Computed values

BaAg4Sn (space group F-43m) by r2SCAN → zz component of the Ba electric-field-gradient tensor in its principal axis system 0.00 ×10²¹ V/m², zz component of the Ag electric-field-gradient tensor in its principal axis system -9.31 ×10²¹ V/m², Ag quadrupolar asymmetry parameter η<sub>Q</sub> 0.00, zz component of the Sn electric-field-gradient tensor in its principal axis system 0.00 ×10²¹ V/m²
TlCuSnTe<sub>3</sub> (thallium copper tin telluride) (space group P2<sub>1</sub>/m) by r2SCAN+rVV10 → 6s orbital population per Tl atom (occupied states) 1.9, occupied Tl 6s band centre relative to E<sub>F</sub> -5.14 eV, 6p orbital population per Tl atom (occupied states) 1.2, 3d orbital population per Cu atom (occupied states) 9.8, occupied Cu 3d band centre relative to E<sub>F</sub> -2.57 eV, 5s orbital population per Sn atom (occupied states) 1.5